First-principles data

rev-vdW-DF2//r²SCAN+rVV10 run on hydrogen-terminated 4H-SiC(112̄0) surface, neutral S atom on C's site, 1.07 nm² supercell (remark: r2SCAN+rVV10 missed its lab check) finished: segregation energy from the fifth atomic layer to the second atomic layer (negative if favourable) = -0.98 eV, fifth-to-third-layer segregation energy, negative if favourable = -0.02 eV